DFT results

Crystal	Symmetry	Case	Method	Remark	Result
Cu self-diffusion along the Σ13 (320)[001] symmetric tilt grain boundary in fcc Cu	-	-	DFT-PBEsol	the same calculation in r2SCAN missed its lab check	V_Cu migration barrier along [001] 0.50 eV; copper self-interstitial migration barrier, [001] direction 0.54 eV
bare monoclinic ZrO2(-111)	-	F atom (bonded to Zr of the surface) of reacted ClF3 (split into ClF (on O and Zr) and 2 × F (on Zr)), coverage 0.75 per nm²	r2SCAN ΔSCF on r2SCAN+rVV10 geometries	not checked against measurements; other products may be lower	F 1s binding energy shift relative to the average over inequivalent F atoms bonded to Cl in gas-phase ClF3 -4.48 eV; initial-state part of the F 1s shift (relative to F bonded to Cl in gaseous ClF3, the mean over its unlike such atoms) -3.13 eV; final-state (screening) part of the F 1s shift (relative to F bonded to Cl in gaseous ClF3, the mean over its unlike such atoms) -1.35 eV
HCOOH on CO/Ru(0001) at a precoverage of 5.9 CO/nm²	-	slab area 1.02 × 10⁻¹⁴ cm² per cell	rev-vdW-DF2	-	net adsorbate charge (Bader partitioning of the electron density) 0.06 e; adsorption-induced work function change -0.66 eV; highest harmonic vibrational frequency of the adsorbate 3097 1/cm
silicon (100) surface in the 2×1 reconstruction with one chlorine atom at each end of every dimer	-	etch step (*O)(*Si)(*SiCl)SiCl + Cl2(g) → (*Si)(*SiCl)SiCl2 + *OCl (Cl2 breaking the Si-O back bond; O inserted in one of its back bonds), simulation box with 1.18 nm² in-plane area	RPBE//r2SCAN+rVV10	not checked against measurements	energy of the product state with respect to the non-interacting reactants 3.18 eV
(0001) plane of low quartz (α-SiO2) with a silanol number of 9.7 OH/nm² (all geminal)	-	ordered monolayer of the aminosilane C16H37NSi (O-H* + R-SiMe2(NMe2) → O-SiMe2R* + HNMe2, R = dodecyl), molecular coverage 1.95 nm⁻², 2 per periodic cell	rev-vdW-DF2	-	number of tail bonds in the gauche conformation 0 per cell; mean molecule–substrate bond count 1 per molecule; avg. bond length, adsorbate Si to substrate O 1.71 angstrom
bare W(110) slab	-	pentakis(dimethylamido)tantalum adsorbed on a full inhibitor layer of butanethiol (bound by BuSH → C4H9* + S* + ½ H2; 2.7 per nm²), less one molecule per cell,, 1.48 nm² slab cell, gas phase at 10 Pa	transition-state theory on rev-vdW-DF2//r2SCAN+rVV10	not checked against measurements; the inhibitors move aside, over an unknown barrier; with estimated vibrations	base-10 logarithm of the equilibrium fractional coverage of the intact adsorbate at 250 °C, without reactions -6.2
oxygen vacancy with incorporated hydrogen near the interface between amorphous Al2O3 and the amorphous InGaZn4O7 beneath it	-	z = 0.7 Å into amorphous Al2O3, with z = 0 at interface 1	TASK	one site in one model; the passivant doesn't stay bonded at the defect; includes a wider rearrangement of the stack; its depth differs with its charge; the same calculation in HSE06 missed its lab check	ε(+3/+1) − E_VBM, a-InGaZn4O7 2.00 eV
c-indium oxide	-	In-site Cu, In site, CN = 6 (O), d_avg = 2.18 Å, M = 3 μB (q = +1), 2 μB (q = 0)	DFT-HSE06	the spin is unsure; such energies were too low in their lab check	vertical photoluminescence energy for electron capture at charge +1 1.26 eV
CH2C(C)O adsorbed on Mo(321)	-	-	rev-vdW-DF2	-	shortest C-Mo distance (adsorbate C, surface Mo) 2.09 angstrom; shortest O-Mo distance (adsorbate O, surface Mo) 2.07 angstrom; length of the longest C-C bond within the adsorbed species 1.45 angstrom; length of the longest C-H bond within the adsorbed species 1.10 angstrom; adsorbate C–O bond length 1.41 angstrom
reaction star-C4* → CCC* + C* on Al/Rh-terminated RhAl(110)	-	star-C4: three bare carbon atoms around a fourth	harmonic transition-state theory on optB88-vdW//rev-vdW-DF2	the same calculation in rev-vdW-DF2 missed its lab check on barriers	log10(kf/s⁻¹) at 200 °C 4.3; log10(kf/s⁻¹) at 300 °C 5.9; log10(kf/s⁻¹) at 400 °C 7.1; log10 of the reverse rate coefficient in s⁻¹ per surface site at 300 °C, for unit coverages of the reacting species -0.1
corundum (alumina)	-	Al-site Fe, spin magnetic moments of 4 and 5 μB in charge states +1 and 0, respectively, metastable in charge state +1	DD-r2SCAN	-	ΔQ in the one-dimensional configuration coordinate diagram (+1/0) 1.35 amu^½ Å; maximum ionic displacement between the +1 and 0 charge states 0.12 angstrom
gas-phase reaction [Zr(SiH3)4]2 → 2 Zr(SiH3)4	-	-	PBE0-D3(BJ)	not checked against measurements; a species has a lower, rearranged form	dissociation enthalpy (T = 298 K) 482.3 kJ mol⁻¹; reaction entropy at 298 K and 1 bar 352 J/(mol K)
InGaZnO4 (amorphous, quench rate = 270 K/ps)	-	O atom (bonded to 1 In, 1 Ga and 1 Zn at 1.86 to 2.08 Å), undefected host, quenched structure no. 5	DFT-r2SCAN	such values missed their lab check; a learned potential made the glass	C_Q(¹⁷O) 2.90 MHz; quadrupole asymmetry parameter η 0.73
reaction ZrCl2Br2(g) + e⁻ → ZrClBr2⁻(g) + Cl(g)	-	-	B2GP-PLYP-D3(BJ)//ωB97X-D3(BJ)	not checked against measurements; a ground state's spin is unsure	thermochemical threshold at 0 K 3.56 eV
Si(110), with one H on each top Si atom versus amorphous SiO2 with 4.1 OH per nm²	-	initial uptake of GeH4 with no inhibitor, 10 Pa precursor partial pressure	transition-state theory on HSE06-D3(BJ)//r2SCAN+rVV10 (no better than guessing on published processes)	r2SCAN+rVV10 missed its lab check on sticking probabilities; first steps on ideal surfaces, not a film's selectivity; one patch of a glass that a learned potential made; the reference surface relaxed to a lower form; the slab has a lower form; this approach missed its lab check on selectivity; uptake on H-terminated Si(110) may be too high	log10 of the uptake rate on H-terminated Si(110) over that on SiO2 (400 °C) -4.5; log10 of the uptake rate on H-terminated Si(110) over that on SiO2 (500 °C) -3.7; log10 of the uptake rate on H-terminated Si(110) over that on SiO2 (600 °C) -3.2
the gas-phase dissociative ionization e⁻ + SbCl2(OEt) → SbCl2 + OEt⁺ (rearranged) + 2 e⁻	-	-	CCSD(T)//ωB97X-D3(BJ)	not checked against measurements	thermochemical threshold at 0 K 9.55 eV
an extra Mo atom in amorphous Ru50Ti50	-	relaxed from the largest voids, mean over sites	PBEsol on r2SCAN geometries	not checked against measurements; a learned potential made the glass; the glass settled further at some sites	solution energy relative to bulk Mo 0.40 eV
aqueous cleavage of the Si-Si bond of Si(OH)-Si under the dimer of a nine-atom cage cut from Si(100) and capped with H (a cluster model of silicon) by HF	-	explicit solvation by 3 further H2O, 1 mol dm⁻³ etchant, by an associative mechanism	ωB97M-V/SMD//B3LYP-D4	this method missed its lab check; the change with temperature is unreliable	Gibbs free energy barrier at 80 °C (largest rise from the reactants or any preceding minimum) 82.7 kJ mol⁻¹; log10 of the pseudo-first-order Eyring rate constant per bond in s⁻¹ at 80 °C and 1 mol/L etchant 0.6
interstitial H in amorphous Ga2O3	-	180-atom sample no. 4, Fermi level at the conduction band minimum, against ½H2	DFT-HSE06	a learned potential made the glass; not checked against measurements; includes a lasting rearrangement of the glass	defect formation energy at the lowest-energy site (q = -1, OH beside two trapped electrons) -0.23 eV
the gas-phase dissociative ionization e⁻ + Si(NH2)(NMe2)3 → Si(NH2)(NMe2)2 + NMe2⁺ + 2 e⁻	-	-	PBE0-D3(BJ)//ωB97X-D3(BJ)	not checked against measurements; a ground state's spin is unsure; the ion is taken intact, though it has a lower isomer	thermochemical threshold at 0 K 12.69 eV
a shorted capacitor of polar (Pca21) Hf0.5Zr0.5O2 (001) between Ru(0001) electrodes	-	8 cation planes thick, ordered alloy, hcp Ru strained to fit the film, abrupt single-domain model, polarization counted from cubic fluorite, planes counted from the interface that the polarization points away from	r2SCAN+rVV10	not checked against measurements; the electrode is strained by up to 5.9%	DOS(EF) of cation plane 1 0.059 per eV per cation; DOS(EF) of cation plane 2 0.0032 per eV per cation; DOS(EF) of cation plane 3 0.00021 per eV per cation; DOS(EF) of cation plane 4 1.8e-05 per eV per cation; DOS(EF) of cation plane 5 5.1e-05 per eV per cation; DOS(EF) of cation plane 6 0.00058 per eV per cation
D8m pentamolybdenum trisilicide	-	monocrystalline, zero surface specularity, mean over crystallographic orientations	RPBE + a Boltzmann size-effect model	not checked against measurements; its bulk resistivity comes from a calculation that missed its lab check	ρ_film (5 nm, 295 K) 64.2 μΩ cm; ρ_film (10 nm, 295 K) 55.9 μΩ cm; ρ_film (20 nm, 295 K) 51.8 μΩ cm; ρ_film (50 nm, 295 K) 49.6 μΩ cm
C6H4O2²⁻ in aqueous solution	-	singlet; ligand, in any protonation state: catecholate	B3LYP-D4/C-PCM with no outer waters	-	highest ν_harm 3164 1/cm
gas-phase oxidative addition Pt(CH3)2(cod) + H2 → PtH2(CH3)2(cod)	-	cod: 1,5-cyclooctadiene	ωB97X-D3(BJ)	the path may end in a higher isomer of the product	H–H distance of the broken bond in the product 3.24 angstrom; MBO(H···H) in the product, broken bond 0.12; newly formed Pt–H bond distance in the product 1.63 angstrom; Mayer bond order of the product's new platinum–hydrogen bond 0.74; Hirshfeld charge on Pt in the product 0.43 e
the reaction SiH3SiH* → SiH3* + SiH* on Si-terminated C54-TiSi2(111)	-	-	harmonic transition-state theory on rev-vdW-DF2	this method missed its lab check on barriers; the saddle has no imaginary mode on a rigid slab	log10(kf/s⁻¹) at 200 °C 8.9; log10(kf/s⁻¹) at 300 °C 9.4; log10(kf/s⁻¹) at 400 °C 9.7; log10 of the reverse rate coefficient in s⁻¹ per surface site at 300 °C, for unit coverages of the reacting species 9.5
amorphous Si3N4 with 4.3 NH2 and 4.3 NH per nm²	-	reaction [C5H7O2]* + Mo(cht)(CO)3 → [C5H7O2]Mo(cht)(CO)2* + CO (Mo(cht)(CO)3 = tricarbonyl(cycloheptatriene)molybdenum) at a full inhibitor layer of acetylacetone (enol) (bound by Hacac + NH2* → C5H7O2* + NH3; 3.4 per nm²), 1.16 nm² cell, gas at 10 Pa	transition-state theory on ωB97M-V//r2SCAN+rVV10	not checked against measurements; an unconfirmed saddle; its edge-sharing tetrahedra may be unusually reactive; one patch of a glass that a learned potential made; the slab has a lower form; with estimated vibrations	Arrhenius activation energy for reaction from the adsorbed state (250 °C) 1.51 eV; log10(k/s⁻¹) from the adsorbed state at 250 °C -1.3; lg(k_rev/s⁻¹), T = 250 °C 6.6; log10 of the reactive sticking coefficient at 250 °C -13.7
the Ru adatom on Al-terminated CsCl-type RuAl(100)	-	ideal cut, lowest-energy termination	DFT-PBEsol	not checked against measurements; uses lower magnetic states in which it wasn't relaxed	300 °C effective formation energy referred to the bulk crystal at stoichiometry 1.84 eV
substrate-free HfO2 film with a thickness of 5 cation layers, cut parallel to the (111) plane of the polar Pca21 crystal	-	c is the polar axis, positive surface N-doped and negative surface F-doped, each on 1 of its O sites per 45 Å² cell	r2SCAN+rVV10	the same calculation in HSE06 missed its lab check; the k-mesh can miss a band edge	ionization energy (IE) from the bulk VBM at the face with positive polarization charge 6.89 eV; ionization energy (IE) from the bulk VBM at the face with negative polarization charge 7.27 eV
gas-phase dissociation Mn(EtCp)⁺ → Mn + EtCp⁺	-	-	ωB97M-V//ωB97X-D3(BJ)	not checked against measurements; unsure, as CCSD(T) disagrees; a ground state's spin is unsure	energy of dissociation at 0 K 3.60 eV
molybdenite (molybdenum disulfide)	P6_3/mmc, No. 194	interstitial Al	DFT-HSE06	a further charge may be stable; a lower state may be missing; this method missed its lab check	lowest value of q among the stable charge states 0.00 e
gas-phase EI fragmentation AlOCl2 + e⁻ → [AlCl2]⁺ + O + 2e⁻	-	-	B2GP-PLYP-D3(BJ)//ωB97X-D3(BJ)	not checked against measurements	thermochemical threshold at 0 K 12.30 eV
In-Ga-Zn oxide (amorphous, 3:1:2 metal atomic ratio)	-	Zn atom (bonded to 3 O; to 4 O without the defect; 1.93 Å from the defect) at an O vacancy (charge 0; the missing O was bonded to 1 In, 1 Ga and 2 Zn; nearest metals Ga at 1.7 Å, Zn at 1.8 Å, Zn at 1.9 Å, In at 2.6 Å and Ga at 3.3 Å)	HSE06 on r2SCAN geometries	such values missed their lab check; a learned potential made the glass	⁶⁷Zn NMR quadrupolar coupling parameter C_Q -18.9 MHz